Computed values

## ZnHfN2 (11-20) in P3m1, #156, t_film = 8.1 Å
HSE06 results
electron affinity (EA): 1.84 eV

## MgHg4STe4 in Imm2, neutral S-on-Te antisite (site 1 of 4), 50-atom cell, from the pure elements
SCAN+rVV10 results
remark: doubtful: it includes the strain energy of another functional's geometry
defect formation energy: 0.21 eV

## Ba2ThAg2Se5 (1 0 0) in C2/m, #12, t_film = 19.0 Å
vdW-DF2 results
remark: doubtful: it includes the strain energy of another functional's geometry
surface energy per unit area: 0.57 J m⁻²

## ZrRhZnIn (1 1 0) in F-43m, #216, t_film = 4.6 Å
PBEsol results
D(E) averaged from about 0.2 eV below to about 0.2 eV above EF: 0.908 states/eV per atom

## Hf2CN in R3m, neutral C vacancy, 28-atom cell, from the pure elements
r2SCAN+SOC results
remark: doubtful: it includes the strain energy of another functional's geometry
defect formation energy: 2.45 eV

## YPb3 in Pm-3m, #221
r2SCAN results
D(E) averaged from about 0.4 eV below to about 0.4 eV above EF: 0.525 states/eV per atom
Hill-averaged shear modulus GH: 11.46 GPa
E_Hill: 32.14 GPa
C11: 60.13 GPa
C12: 52.08 GPa
C44: 22.32 GPa

## Nb3Pd in Cmmm, (010) surface, 4.4 Å film
HSE06 results
D(E) averaged from about 0.2 eV below to about 0.2 eV above EF: 0.599 states/eV per atom

## SrTcO3 in C2/m, (100) surface, 12.2 Å film
HISS results
remark: doubtful: it includes the strain energy of another functional's geometry
surface energy per unit area: 0.47 J m⁻²

## Co4SiGe in Pmc21, neutral Co-on-Si antisite, 24-atom cell
r2SCAN results
average displacement of first-nearest-neighbor atoms away from the defect site: 0.012 angstrom
maximum atomic displacement in the host lattice: 0.063 angstrom

## MgZn3Se3Te in P3m1, #156, neutral Mg_i center, 32-atom host supercell, chemical potentials taken from the elemental phases
PBEsol results
defect formation energy: 0.80 eV

## Ge2Te3 (11-20) in R-3m, #166, t_film = 6.1 Å
LDA results
D(E) averaged from about 0.2 eV below to about 0.2 eV above EF: 0.428 states/eV per atom

## BaAu8Cu4 in C2/m, #12, Ag_Au center (14-fold site), 1-in-16 replacement
PBEsol results
ΔE_sub: 0.05 eV

## ZrPt2S6 in C2/m, #12
r2SCAN+D3(BJ)+SOC results
average electron effective mass: 1.09 m₀

## YScCu in I4mm
SOGGA results
D(E) averaged from about 0.2 eV below to about 0.2 eV above EF: 1.332 states/eV per atom
mean Fermi speed: 1.828 10⁵ m/s

## HfNb2Ge (0 0 1) in Cmcm, #63, t_film = 4.1 Å
HSE06 results
theoretical bandgap energy: 0.00 eV

## TaMo2RuGe8 in Pm, #6, neutral V_Ge center (site 4 of 8), 24-site supercell
r2SCAN results
D(E) averaged from about 0.4 eV below to about 0.4 eV above EF: 0.394 states/eV per atom

## Y4PSe2S in P2/m, Cl substituting for S, 1 in 4
SevenNet-l3i5 (machine-learned potential) results
ΔE_sub: 1.40 eV

## YPd2Si2 in I4/mmm, #139
HSE06 results
D(E) averaged from about 0.4 eV below to about 0.4 eV above EF: 0.379 states/eV per atom

## vacancy-ordered double perovskite Rb2HfCl6
HSE06 results
formation energy from the elements: -2.14 eV per atom

## WC-type ZrSe in P-6m2, (11-20) surface, 10.6 Å film
PBEsol results
D(E) averaged from about 0.2 eV below to about 0.2 eV above EF: 0.791 states/eV per atom

## NiAgCu2 (11-20) in R3m, #160, t_film = 5.2 Å
PBEsol results
surface energy per unit area: 1.65 J m⁻²

## Ca2Au2Al, (100)-oriented slab, thickness: approx. 15 Å, indexing: ordered cell, substitution: Ag for outermost Au
r2SCAN results
D(E) averaged from about 0.2 eV below to about 0.2 eV above EF: 0.496 states/eV per atom

## La3Ag2NiGaSn2 in Amm2, #38
SevenNet-l3i5 (machine-learned potential) results
atomic volume: 24.8 Å^3/atom

## Sc2Ni6Ge in C2/m
PBEsol results
D(E) averaged from about 0.4 eV below to about 0.4 eV above EF: 0.710 states/eV per atom